Computed values

At the B3LYP level, PbSr2Ge3Sb3As [Cm, No. 8] (remark: doubtful: it includes the strain energy of another functional's geometry) shows a ΔH_mix relative to Sr2Ge4Sb3As (Cm) and Sr2Pb4Sb3As (Cm) of 12.27 meV/atom.